Calculated properties

According to r²SCAN, the radium bismuth americium oxide Ra2BiAmO6 (space group No. 12) has a volume per atom of 17.3 Å³ per atom.